formula	functional	remark	result	measured
NdCd(110) (Pm-3m) contact on manganese titanate (01-12) (R-3)	r²SCAN+rVV10 with HSE06 band edges	this method failed a lab check: a barrier's change between two metals on one substrate; 4f levels left out	n-type Schottky barrier 0.744 eV; p-type Schottky barrier 2.61 eV	-
Im-3m V(110) on P4/nmm BaZrN2(001), fit 2	r²SCAN+rVV10 with HSE06 band edges	this method failed a lab check: a barrier's change between two metals on one substrate	n-type Schottky barrier 0.334 eV; p-type Schottky barrier 1.65 eV	-
I4/m Ti4O5(001) on P41212 TeO2(101)	r²SCAN+rVV10 with HSE06 band edges	this method failed a lab check: a barrier's change between two metals on one substrate	n-type Schottky barrier 1.31 eV; p-type Schottky barrier 2.82 eV	-
P-3m1 Sb2Te(0001) on Ibam Ba2ZnBi2(010)	r²SCAN+rVV10 with HSE06 band edges	this method failed a lab check: a barrier's change between two metals on one substrate	n-type Schottky barrier 0.408 eV; p-type Schottky barrier -0.376 eV	-
titanium nitride (100) (Fm-3m) contact on silicon diselenide (010) (Ibam)	r²SCAN+rVV10 with HSE06 band edges	this method failed a lab check: a barrier's change between two metals on one substrate	n-type Schottky barrier 0.319 eV; p-type Schottky barrier 2.34 eV	-
Fm-3m Pt(111) on R-3m BaTiF6(11-20)	r²SCAN+rVV10 with HSE06 band edges	this method failed a lab check: a barrier's change between two metals on one substrate	n-type Schottky barrier 1.41 eV; p-type Schottky barrier 5.23 eV	-
4H-SiC covered by LaO0.91N0.39	r²SCAN with hybrid band edges	a learned potential made the glass; this method failed a lab check: barrier for electrons	electron injection barrier -0.425 eV	-
titanium aluminide on top of gallium antimonide (001)	r²SCAN with HSE06 band edges	this method failed a lab check: a barrier's change between two contacts on one III–V crystal; this method failed a lab check: a barrier's change between two nitrides or other such compounds on Si or Ge	n-type Schottky barrier 0.279 eV; p-type Schottky barrier 0.258 eV	-
ML indium monoselenide/rhodium ditelluride	r²SCAN+rVV10 with HSE06 band edges	this method failed a lab check: a barrier's change between two contacts, against spectra	n-type Schottky barrier 0.839 eV; p-type Schottky barrier 1.57 eV	-
vanadium(100) (Im-3m) contact on magnesium oxide (100) (Fm-3m)	r²SCAN+rVV10 with HSE06 band edges	this method failed a lab check: a barrier's change between two metals on one substrate	n-type Schottky barrier 1.64 eV; p-type Schottky barrier 5.05 eV	-
Pm-3m PdCu3(100) on R-3m CuAlO2(01-12)	r²SCAN+rVV10 with HSE06 band edges	this method failed a lab check: a barrier's change between two metals on one substrate	n-type Schottky barrier 1.71 eV; p-type Schottky barrier 1.79 eV	-
In on Ge(110)	r²SCAN with HSE06 band edges	-	n-type Schottky barrier 0.702 eV; p-type Schottky barrier -0.0498 eV	In on Ge: Schottky barrier for electrons = 0.64 eV (300 K, n-type; average where reported values spread)